First-principles data

r2SCAN run on amorphous ternary oxide containing indium and gallium in a mole ratio of 1 to 1, O atom (bonded to 3 Ga; 2.92 Å from the defect) at an O vacancy holding one H (charge +1; as H on metal; the missing O was bonded to 3 Ga; nearest metals Ga at 1.7 Å, Ga at 2.0 Å, Ga at 2.3 Å, Ga at 3.3 Å and In at 3.5 Å) (remark: not checked against measurements; a learned potential made the glass; without the cell's charged background, about 0.2 eV higher per unit of positive charge; with the core hole its sign may differ) finished: initial-state O 1s core-level shift (CLS) from the mean O binding energy in the defect-free film = 0.53 eV, initial-state O 1s core-level shift (CLS) from the same atom's binding energy in the pristine structure = 0.04 eV
HISS run on monoclinic HfO₂, oxygen-site vacancy adjacent to a scandium-for-hafnium substitution, 3-fold Hf-coordinated O site, mean distance 2.08 Å, total magnetic moment 0 μB for q = +1 and 1 μB for q = 0, metastable configuration for q = 0 (remark: the host also self-traps holes; such values missed their lab check) finished: photon energy of vertical emission on hole capture at charge 0, if radiative = 3.34 eV, vertical photoionisation energy for hole release from charge state +1 = 6.07 eV
HSE06 on r2SCAN geometries run on amorphous ternary oxide containing gallium and zinc in a mole ratio of 2 to 1, O atom (bonded to 1 Ga and 2 Zn; 3.02 Å from the defect) at an O vacancy (charge 0; the missing O was bonded to 2 Ga and 1 Zn; nearest metals Ga at 1.4 Å, Zn at 1.7 Å, Ga at 1.8 Å, Zn at 3.3 Å and Ga at 3.5 Å) (remark: such values missed their lab check; a learned potential made the glass) finished: ¹⁷O NMR quadrupolar coupling parameter C_Q = 5.26 MHz
r2SCAN run on dimerized Si(100) (2×1) with a single Cl chemisorbed on every dimer atom, one impact of a neutral 25 eV Ne atom, vertical incidence, aimed 0.1 Å from the highest Si, line passing 0.75 Å from an Cl at z = +1.9 Å and 0.10 Å from an Si at z = 0 (z up from the top), slab 0 K, at the projectile's peak force (remark: not checked against measurements; one trajectory, not a mean) finished: potential energy referenced to the undisturbed surface and a distant projectile = 12.24 eV
LAK on r2SCAN geometries run on amorphous Ga-Zn oxide (Ga:Zn = 1:5), O atom (bonded to 2 Ga and 1 Zn; 3.86 Å from the defect) at interstitial H (charge -1; as a hydroxyl; nearest metals Zn at 2.5 Å, Zn at 2.5 Å, Zn at 3.3 Å, Zn at 3.4 Å and Zn at 3.6 Å) (remark: such values missed their lab check; a learned potential made the glass; it may ionize in a larger cell; metals trap two of the electrons, and in HSE06 such forms are almost never as stable as charge +1) finished: ¹⁷O NMR quadrupolar coupling parameter C_Q = 3.92 MHz
HSE06 on r2SCAN geometries run on an extra Ag atom in amorphous Al3O3N, charge +2, Fermi level at mid-gap, mean over cells' lowest sites (remark: not checked against measurements; a learned potential made the glass; charge or spin leaves the guest in some cells) finished: insertion energy relative to an isolated Ag atom = 0.62 eV
HSE06 ΔSCF on r2SCAN geometries run on amorphous ternary oxide containing gallium and zinc in a mole ratio of 1 to 2, O atom (of a hydroxyl; neighbours Zn at 2.00 Å (which has 4 O), Zn at 2.03 Å (3 O), Zn at 2.05 Å (4 O); H at 0.998 Å; 1.0 Å from the defect) at interstitial H (charge -1; as a hydroxyl; nearest metals Zn at 2.4 Å, Zn at 2.4 Å, Zn at 2.4 Å, Zn at 2.7 Å and Ga at 2.9 Å) (remark: a learned potential made the glass; it may ionize in a larger cell; metals trap two of the electrons, and in HSE06 such forms are almost never as stable as charge +1; includes a lasting rearrangement of the glass; without the cell's charged background, about 0.2 eV higher per unit of positive charge) finished: O 1s BE shift vs. mean O BE of the defect-free film = 0.86 eV
RPBE//rev-vdW-DF2 run on breakup of surface-bound Ir(CH₂CHCH₂)₃ into adsorbed Ir(CH₂CHCH₂)₂ and CH₂CHCH₂ fragments on the (111) face of iridium already carrying 3.7 CH₃C per square nanometer, surface cell area 1.61 nm² finished: reverse barrier height, Eb,rev, from products at infinite separation on the surface = 3.05 eV, transition-state energy relative to the gas-phase reactant = 2.36 eV
HSE06 on r2SCAN geometries run on amorphous ternary oxide containing indium and gallium in a mole ratio of 1 to 2, H atom (neighbours Ga at 1.57 Å (which has 4 O); nearest O at 2.42 and 2.69 Å; H at 2.04 Å) at an O vacancy holding two H (charge 0; as two H on metals; the missing O was bonded to 1 In and 2 Ga; nearest metals Ga at 2.0 Å, Ga at 2.2 Å, In at 2.3 Å, Ga at 2.8 Å and Ga at 3.5 Å) (remark: such values missed their lab check, which had only other elements; a learned potential made the glass) finished: ²H QCC (C_Q) = 0.073 MHz, asymmetry ηQ of the quadrupole coupling tensor = 0.07
HSE06 run on rhombohedral AlLaO₃, chromium-for-aluminum substitution, most stable geometry for each charge state (remark: rough, as the host's stress is far from linear; not checked against measurements) finished: relaxation volume at charge +1, Fermi level at the top of the valence band = 1.8 Å3, V_rel (q = +1, EF = CBM) = 0.3 Å3
TASK on r2SCAN+rVV10 geometries run on 2H-MoSe2 (P63/mmc) with I on 6.25% of the Se sites (2.0×10²¹ cm⁻³), bulk layered crystal, periodic array of neutral dopants, at the undoped r2SCAN+rVV10 lattice, no spin-orbit coupling (remark: not checked against measurements; the sampled k-points may miss some valleys) finished: EF − EC (undoped host with the same number of electrons in jellium) = 0.178 eV
r2SCAN run on 4H-CSi in P6₃mc, vanadium-for-silicon substitution adjacent to a boron-for-silicon substitution, 4H polytype, charge state 0, first Si site: 4 C neighbours at 1.89–1.90 Å, second Si site: 4 C neighbours at 1.88–1.89 Å (remark: such values missed their lab check) finished: ΔEB(C 1s) w.r.t. perfect bulk (initial-state approx., 1 atom, 1.1 Å from defect center) = 0.23 eV, ΔEB(C 1s) w.r.t. perfect bulk (initial-state approx., 1 atom, 1.9 Å from defect center) = -0.01 eV, mean initial-state C 1s binding energy shift of 2 atoms at 2.5 Å from the defect centre, relative to the pristine crystal = 0.26 eV, mean initial-state Si 2p binding energy shift of 2 atoms at 2.6 Å from the defect centre, relative to the pristine crystal = 0.04 eV, mean initial-state C 1s binding energy shift of 2 atoms at 2.8 Å from the defect centre, relative to the pristine crystal = -0.16 eV, ΔEB(C 1s) w.r.t. perfect bulk (initial-state approx., 1 atom, 3.3 Å from defect center) = 0.33 eV
RPBE//r2SCAN+rVV10 run on W(110)-(2×1)-O surface (0.5 ML, threefold hollow sites), reaction Hf(NMe2)4 → Hf(NMe2)3* + NMe2* (dissociative adsorption), 1.13 nm² surface cell (remark: r2SCAN+rVV10 missed its lab check on barriers; a higher saddle may lie on the way; a lower path may exist; crowded by its periodic images; the saddle covers only a later part of the step; the saddle covers only part of the step) finished: reverse activation barrier Ea(rev) = 0.07 eV
DD-r2SCAN run on alpha-Al₂O₃ in R3̄c, chlorine-for-oxygen substitution, total magnetic moment 1 μB for q = 0 and 0 μB for q = -1 (remark: one charge is never the lowest (negative U); such values missed their lab check) finished: energy released on relaxing charge state 0 from the equilibrium geometry of charge state -1 to its own = 2.00 eV, Huang–Rhys factor S for relaxation in charge state 0 from the geometry of charge state -1 = 33, effective vibrational energy ħΩ of the charge 0 state along the 0/-1 configuration coordinate = 54 meV, energy released on relaxing charge state -1 from the equilibrium geometry of charge state 0 to its own = 1.78 eV, Huang–Rhys factor S for relaxation in charge state -1 from the geometry of charge state 0 = 27, effective vibrational energy ħΩ of the charge -1 state along the 0/-1 configuration coordinate = 59 meV
HSE06 on r2SCAN geometries run on amorphous indium gallium zinc oxide with an atomic ratio of In:Ga:Zn = 3:1:1, In atom (bonded to 5 O; 3.75 Å from the defect) at interstitial H (charge -1; as H on metal; nearest metals Ga at 1.8 Å, In at 1.9 Å, Zn at 3.0 Å, In at 3.4 Å and In at 3.4 Å) (remark: such values missed their lab check, which had only other elements; a learned potential made the glass; usually not the lowest form at this charge) finished: QCC C_Q for In-115 = -233 MHz
LC-ωPBE-D3(BJ)/SMD//B3LYP-D4 run on cleavage of the Hf–O bond of HfF₃–OSi(OH)₃, a molecular model of hafnium silicate, by HF together with H₃O⁺ in water, 3 additional explicit water molecules, 1 M preassociated etchant, incoming ligand binds to the metal first (remark: this method missed its lab check; the change with temperature is unreliable; B3LYP-D4 and ωB97M-V disagree, so the saddle may be misplaced; the metal has fewer neighbors than in many solids, so may react far more easily than its film; the metal may hold too few waters; ωB97M-V's barriers on metals are below measured ones; forms with a further bridge, which can be much lower, were left out) finished: common logarithm of the transition-state theory (TST) rate per bond per second with 1 molar pre-associated etchant at 80 °C = 7.5
optB88-vdW//rev-vdW-DF2 run on fragmentation Ta(CH₃O)₅(NH₂)(a) → Ta(CH₃O)₄(NH₂)(a) + CH₃O(a) on (101̄1)-oriented ε-TaN with nitrogen termination (remark: this method puts whole depositions too far uphill; a bond is so stretched that an adsorbate may be little more than its pieces) finished: reaction energy with each species adsorbed separately = -2.03 eV
r2SCAN molecular dynamics run on amorphous SiO₂ with 4.1 Si-CH₃ per nm², recoil ejection of Si from the surface, 28.22 eV Si recoil perpendicular to and away from the surface, site 5.60 Å below the outermost atom, 4 Si–O surface bonds, cell area 1.45 nm², 0 K, one run (remark: a learned potential made the glass) finished: magnetic moment from the spin density inside the Si's atomic spheres at a simulation time of 117.99 fs = 0.51 Bohr magnetons, magnetic moment from the spin density inside the Si's atomic spheres at a simulation time of 135.99 fs = 0.53 Bohr magnetons
rev-vdW-DF2 run on gaseous Cr(C14H24N)2 (C14H24N has SMILES Cc1c(C(C)(C)C)[n-]c(C(C)(C)C)c1C), from the crystal with space group P21/c, 4 formula units per primitive cell finished: permanent electric dipole moment (μ) = 3.02 D, d_avg(Cr–N) = 2.058 Å, d_avg(Cr–C) = 2.185 Å
LAK with a full core hole on r2SCAN geometries run on amorphous In-Zn oxide (In:Zn = 1:2), O atom (neighbours Zn at 1.86 Å (which has 3 O), Zn at 1.90 Å (4 O), Zn at 1.94 Å (4 O); 3.28 Å from the defect) at an O vacancy (charge 0; the missing O was bonded to 1 In and 3 Zn; nearest metals In at 1.3 Å, Zn at 1.7 Å, Zn at 2.4 Å, Zn at 2.6 Å and Zn at 3.5 Å), 1 eV broadening, energy scale calibrated to ZnO's measured peak (remark: not checked against measurements; a learned potential made the glass) finished: O K-edge absorption intensity at the top of peak 1 of 3 (as a cross section) = 1.03 Mb, O K-edge XAS peak cross-section (peak 2 of 3) = 0.41 Mb, O K-edge absorption cross section at the 3rd of 3 peaks = 0.38 Mb
optB88-vdW//rev-vdW-DF2 run on reaction Cu(hfac)2* → Cu(hfac)* + hfac* on Al/Cu-terminated θ-CuAl2(101), hfac: hexafluoroacetylacetonate (remark: the same calculation in rev-vdW-DF2 missed its lab check; a bond is so stretched that an adsorbate may be little more than its pieces; the program warned about an electronic state; it probably has a faster way to split; no saddle was found on the path; further bonds break past the saddle; the top lies below the separated reactants or products) finished: energy barrier of the proposed pathway from the adsorbed reactant = -0.12 eV
RPBE//r2SCAN+rVV10 run on TiN(111), with a full layer of NH in the places of the next N, etch step *NH + HF(g) → F (on 1 Ti) + *NH-H (HF splitting its H-F bond), 0.93 nm² surface cell (remark: not checked against measurements; a lower path may exist; a surface atom is also pulled from its site) finished: barrier height measured from the adsorbed state = 0.89 eV, energy of the TS referenced to the separated reactants = 0.74 eV, barrier height for the reverse reaction = 1.10 eV
r2SCAN-D4//ωB97X-D3(BJ) run on gas-phase dissociation Zn(dmp)2 → Zn(dmp) + dmp, dmp: 3-dimethylaminopropyl (remark: not checked against measurements) finished: BDE(0 K) = 3.08 eV
r2SCAN run on zinc-blende InP in F-43m, Pd on In's site, net spin 2 μB at charge -1 and 1 μB at charge -2 (remark: the spin is unsure; one charge would lose its carrier to a band; from an extrapolated curve; such barriers missed their lab check, and real ones can be far lower) finished: Eb,p (classical, CC diagram, q = -2 before capture) = 1.25 eV
LAK on r2SCAN geometries run on amorphous In-Ga-Zn oxide (In:Ga:Zn = 2:1:3), O atom (bonded to 2 In and 1 Zn; 3.43 Å from the defect) at an O vacancy holding two H (charge 0; as two H on metals; the missing O was bonded to 1 Ga and 3 Zn; nearest metals Zn at 1.9 Å, Zn at 2.0 Å, Zn at 2.5 Å, Ga at 3.2 Å and Zn at 3.3 Å) (remark: such values missed their lab check; a learned potential made the glass) finished: ¹⁷O NMR quadrupolar coupling parameter C_Q = -3.70 MHz
r2SCAN on HSE06 geometries run on Si2N2O in Cmc21, Sc on Si's site, charge +1, spin 1, about C1 symmetry, nucleus: Sc with 1 O at 1.85 Å and 4 N at 1.97 to 2.87 Å, part of the defect, 2.17 Å from the atom with the most spin finished: spin density integrated over the atom's Voronoi cell = -0.015 electrons
DD-r2SCAN run on w-AlN, phosphorus-for-aluminum substitution, total magnetic moment 1 μB for q = -1 and 0 μB for q = -2 (remark: one charge is never the lowest (negative U); such values missed their lab check) finished: PL FWHM (0 K, hole capture, initial charge -2) = 0.56 eV
r2SCAN-D4/SMD//B3LYP-D4 run on solution-phase oxidation of the Ge-Ge linkage of GeH(GeH₃)₂-GeH₃ (a molecular cluster representing germanium) by H₂O₂ together with NH₃ in water, microsolvated by 3 additional waters, 1 M etchant with its components preassociated, oxidation in a single step (remark: this method missed its lab check) finished: ΔGRC relative to isolated reactants (T = 25 °C) = 22.2 kJ/mol, Gibbs energy of the transition state relative to the separated reactants (2 Ge-O bonds form, Ge-Ge breaks and O-O breaks, 25 °C) = 102.4 kJ/mol, ΔG(separated reactants → product complex) at 25 °C = -308.4 kJ/mol
RPBE on r2SCAN geometries run on B₂Nb in P6/mmm, potassium diffusing by the vacancy mechanism, replacing niobium, with a niobium-site vacancy as its partner (remark: the same calculation in r2SCAN missed its lab check) finished: Q at fixed vacancy concentration = 5.97 eV
r2SCAN+rVV10 run on layered hexagonal ZnO alloyed with Na and B (4.17% and 4.17% of the cation sublattice, respectively), flat layers imposed, cell and ions relaxed to zero stress, single Zn₄₄Na₂B₂O₄₈ SQS cell finished: ECN of Zn = 4.1, average length of bonds to Zn = 2.003 Å, ECN of Na = 4.5, average length of bonds to Na = 2.178 Å, ECN of B = 3.0, average length of bonds to B = 1.421 Å
LDA run on anatase-phase TiO₂/ZrO₂ superlattice with (001) interfaces, stacking 2/1, fully relaxed, space group C2/c, a ≤ b along ideal anatase axes, single-domain state at 0 K, cell shape and size fixed (remark: the same calculation in r2SCAN+rVV10 missed its lab check; one mode may be slightly unstable) finished: minimum eigenvalue of the total (electronic + ionic) dielectric tensor = 19.2, intermediate principal static relative permittivity = 46.2, maximum static dielectric eigenvalue ε_max = 54.4
HSE06 run on Al vacancy near the interface of pseudomorphic Al₀.₂₅Ga₀.₇₅N on GaN(0001), 1.6 Å into Al₀.₂₅Ga₀.₇₅N from interface 1, Ga-face (0001) GaN against Al₀.₂₅Ga₀.₇₅N, site bonded to 4 N (remark: one site in one model; a metastable level; the defect moves or rebonds away from this site; a broken-symmetry spin state; this method missed its lab check; includes rebonding) finished: ET,vert(+2→+1) − EV(GaN) = 2.02 eV, E_relax after vertical transition (+2 → +1) = 1.04 eV, ΔQ between the relaxed geometries of charge states +2 and +1 = 12.1 amu^½ Å